Simulation summary

DFT-HSE06 run on SrPd2In(10-10) surface (R-3m), film thickness 8.0 Å finished: WF = 3.2 eV
r2SCAN+SOC run on HfAu5(100) surface (C2/m), film thickness 8.8 Å finished: WF = 4.9 eV
vdW-DF run on lithium hexachloroiridate(IV) (Li2IrCl6) (R-3), sheet, 1L finished: WF = 7.1 eV
DFT-HSE06 run on TaNiP(010) surface (Pnma), film thickness 5.3 Å finished: WF = 4.5 eV
r2SCAN+SOC run on Ta3NbC(110) surface (C2/m), film thickness 6.3 Å finished: WF = 3.6 eV
r2SCAN+SOC run on Nb4B2SnS (P-6m2), (11-20) surface, 8.2 Å film finished: WF = 4.0 eV
r2SCAN+D3(BJ) run on AsSeCl (P63mc), sheet, 3 monolayers (remark: doubtful) finished: WF = 7.0 eV
DFT-r2SCAN run on BaPt4Si4, (100) film, slab thickness of about 13 Å, surface indexed in the ordered cell finished: WF = 4.2 eV
DFT-HSE06 run on Co3PdNi2(11-20) surface (P-6m2), film thickness 3.8 Å finished: WF = 4.3 eV
DFT-HSE06 run on Cu2NiAsS4 (I-42m), (100) surface, 7.8 Å film finished: WF = 5.2 eV
DFT-HSE06 run on Sr2Cu3O5 (Cmmm), (100) surface, 3.9 Å film finished: WF = 4.3 eV
HSE12s run on TiRu2Ni3Al4 (P4mm), (110) surface, 6.3 Å film finished: WF = 4.6 eV
DFT-PBEsol run on ScHfP2(10-10) surface (R-3m), film thickness 6.4 Å finished: WF = 4.0 eV
DFT-HSE06 run on BaCaIrGa(11-20) surface (R3m), film thickness 6.5 Å finished: WF = 2.7 eV
DFT-r2SCAN run on D024 ZrPd3 (P63/mmc), (0001) surface, 20.7 Å film finished: WF = 4.6 eV
DFT-PBEsol run on hcp gold(11-20) surface, film thickness 7.2 Å (remark: doubtful: the k-mesh, or the interpolation on it, may be too coarse) finished: WF = 5.1 eV [measured: Au (Fm-3m): work function 5.1 eV (approximate value)]
DFT-PBEsol run on UIr3 (Pm-3m), (111) surface, 6.9 Å film finished: WF = 4.4 eV
DFT-r2SCAN run on V2Se (P4/nmm), sheet, 3 monolayers finished: WF = 4.1 eV
DFT-r2SCAN run on TiV2Ir(110) surface (F-43m), film thickness 8.5 Å finished: WF = 4.6 eV
WC run on TaV5C4 (C2/m), (100) surface, 12.3 Å film finished: WF = 4.0 eV
DFT-PBEsol run on Nb8Ru, (101) film, thickness ≈ 9 Å, indexed as {310} in the underlying cubic cell, Zr substituted for the outermost Nb finished: WF = 3.4 eV
HISS+SOC run on YScAu2Ga2, (11-20) film, about 9 Å thick finished: WF = 4.4 eV
DFT-PBEsol run on La3Pt2Cu4(001) surface (C2/m), film thickness 8.0 Å finished: WF = 3.3 eV
DFT-PBEsol run on Mg4AgIn5, (110) film, t ≈ 9 Å, outermost In atoms replaced with Sn finished: WF = 4.0 eV
DFT-HSE06 run on Ta3Nb4Rh(110) surface (P4/mmm), film thickness 4.6 Å finished: WF = 4.4 eV
DFT-PBEsol run on NiBi2 (Pa-3), (110) surface, 9.2 Å film finished: WF = 4.1 eV
BEEF-vdW run on titanium trialuminide (TiAl3), (111) film, t ≈ 11 Å, outermost Al atoms replaced with Co finished: WF = 4.3 eV
vdW-DF-cx run on Hf6MnZn5(001) surface (Immm), film thickness 13.7 Å finished: WF = 3.9 eV
DFT (LDA) run on BaCuGa3 (I4mm), (100) surface, 8.8 Å film finished: WF = 3.6 eV
DFT-HSE06 run on Ti2TaFe(110) surface (P4/mmm), film thickness 6.3 Å finished: WF = 4.3 eV
r2SCAN+rVV10 run on chromium diphosphide (CrP2) (C2/m), (100) facet, film thickness 7.1 Å finished: WF = 4.8 eV
DFT-r2SCAN run on Nb2WCrC2(110) surface (P4mm), film thickness 11.1 Å finished: WF = 4.5 eV